{"formula": "ZnTe (zinc telluride)", "sg": "P6₄22, No. 181", "case": "(11-20) facet, 5.0 Å thick", "xc": "r2SCAN", "computed VBM–CBM gap [eV]": 1.38, "lab value": "bulk ZnTe (F-43m): band gap 2.26 eV (298 K)"}
{"formula": "HfSn₂S₆", "sg": "C2/m, No. 12", "xc": "r2SCAN", "computed VBM–CBM gap [eV]": 1.04}
{"formula": "NaLi2Sb", "sg": "Fm-3m", "xc": "HSE06", "computed VBM–CBM gap [eV]": 1.23}
{"formula": "NdTe₃ (neodymium tritelluride)", "sg": "Cmcm, No. 63", "xc": "rVV10", "computed VBM–CBM gap [eV]": 0.00}
{"formula": "NbCoSi", "sg": "P4/nmm", "case": "(001) surface, 12.3 Å film", "xc": "HSE06", "computed VBM–CBM gap [eV]": 0.00}
{"formula": "CsKNiCl₅", "sg": "Imm2, No. 44", "xc": "r2SCAN", "computed VBM–CBM gap [eV]": 0.79}
{"formula": "Ta₂BP", "sg": "P6₃/mmc, No. 194", "xc": "HSE06", "computed VBM–CBM gap [eV]": 0.00}
{"formula": "Ti₄RhAg", "sg": "P4/mmm, No. 123", "case": "(110) facet, 8.5 Å thick", "xc": "HISS", "computed VBM–CBM gap [eV]": 0.00}